First-principles data

When Cu2HgSnTe4 [I-42m] (+2.4% uniaxial strain along [001]) is calculated with DFT-HSE06, the calculated energy band gap is 0.3 eV.

We ran DFT-HSE06 on Bi2CuKO2Se2 [P-4m2] (lattice fixed to that of AgCuBi2O2Se2) and found that its calculated energy band gap is 1.6 eV.

When HfZr2NbSe8 [I4/mmm] is calculated with AM05, the calculated energy band gap is 0.0 eV.

When CrNb3C2N2 [P3m1] (spin-polarized, FM) is calculated with DFT-HSE06, the calculated energy band gap is 0.0 eV.

We ran HSE06+D3(BJ) on C10H6N4O4 [Fmmm] (under 0.5 GPa pressure) and found that its calculated energy band gap is 3.1 eV.

When Mg2SrBaSi2 [P4mm] (uniaxial [100] strain of -3.6%, laterally clamped) is calculated with DFT-HSE06, the calculated energy band gap is 0.0 eV.

When Cr5Ta3 [Cmmm] (+3% strain applied along the [010] axis) is calculated with OFR2, the calculated energy band gap is 0.0 eV.

When Ca2TiSnPN3 [Pm] (+2.4% biaxial strain in the (001) plane) is calculated with BLYP, the calculated energy band gap is 0.2 eV.

When Pt2Fe2Zr4SbAs3 [C2] is calculated with PBEsol+DMFT, the calculated energy band gap is 0.8 eV.

We ran HISS on Au2AlInO4 [R-3m] (on the lattice of Au2AlGaO4) and found that its calculated energy band gap is 1.8 eV.

We ran TASK on rock-salt CsF and found that its calculated energy band gap is 8.0 eV. As measured, it has a band gap of 9.8 eV (single crystal, direct).

We ran DFT (LDA) on AlIn4N4Sb [R3m] (ε_biax = +2% in the (0001) plane, all other strains zero) and found that its calculated energy band gap is 0.0 eV.

When Hf5Si3 [P63/mcm] (on the lattice of Ti5Si3) is calculated with DFT-HSE06, the calculated energy band gap is 0.0 eV.

When Sr2CaBr6 [C2/m] (+0.75% uniaxial strain along [001]) is calculated with DFT (LDA), the calculated energy band gap is 3.9 eV.

We ran DFT-HSE06 on CrLaCl2F4 [I4/mmm] (AFM, alternating (110) planes) and found that its calculated energy band gap is 4.1 eV.

We ran DFT-HSE06 on CuCo3WTa [R3m] and found that its calculated energy band gap is 0.0 eV.